MgAl₂Se₄ (space group I4̄) was studied in PBE, where its net spin moment equals 0.0 μB/atom.
Rb₃NaW₂O₈ (space group P3̄m1) was studied in r2SCAN, where its crystallographic density D_x equals 4.98 g/cc, its energy above the lowest-energy combination of other phases equals 1 meV/atom and its cohesive energy (E_coh) equals 5.36 eV/atom.
Within r2SCAN, NaPt₂Cu₃ (space group P6/mmm) is found to have an incompressibility of 128 GPa.
Within PBEsol, NaBa₂O (space group Cmme) is found to have a crystallographic density D_x of 3.07 g/cc and a Fermi-level density of states of 0.51 per eV per atom.
Within r2SCAN, K₃SbSe₃ (space group R3c) is found to have a formation energy per atom of -1.1 eV/atom.
Within PBE, CsLaZnTe3 (space group Cmcm) is found to have a formation energy per atom of -1.2 eV/atom.
Cs₂NaInH₆ (space group Fm3̄m) was studied in r2SCAN, where its cell volume per atom equals 17 Å³ per atom.
Within PBE, B3O3N (space group P63/m) is found to have a formation energy per atom of -1.8 eV/atom.